DFT results

When γ-Ge3N4 (space group Fd-3m, no. 227) (ε_[111] = +3%, uniaxial) is calculated with r2SCAN, the lattice constant a is 8.280 Å, the density is 6.414 g/cm³, the mean distance to the nearest neighbour is 1.935 Å, the shortest distance from Ge to its first shell of neighbours is 1.899 Å, the longest distance from Ge to its first shell of neighbours is 2.007 Å and the mean transverse strain is -0.332 %. Measurements on unstrained Ge3N4 (γ, spinel, Fd-3m) find a = 8.213 Å and a density of 6.57 g/cm³.
When In6N2P3As (space group P3m1, no. 156) is calculated with r2SCAN, the lattice constant a is 3.982 Å, the lattice constant c is 19.73 Å, the density is 5.423 g/cm³ and the mean distance to the nearest neighbour is 2.367 Å.
We ran r2SCAN on Cs2SiS3 (space group C2/m, no. 12) (ε_[010] = -2.25%, uniaxial) and found that its lattice constant a is 13.86 Å, its lattice constant b is 7.049 Å, its lattice constant c is 10.07 Å, its density is 3.242 g/cm³, its mean distance to the nearest neighbour is 2.575 Å and its shortest distance from Cs to its first shell of neighbours is 3.483 Å.
We ran r2SCAN on LiCuGa2Se4 (space group I-4) and found that its lattice constant a is 5.699 Å, its lattice constant c is 11.05 Å, its density is 4.867 g/cm³, its mean distance to the nearest neighbour is 2.431 Å, its shortest distance from Ga to its first shell of neighbours is 2.419 Å and its longest distance from Ga to its first shell of neighbours is 2.428 Å.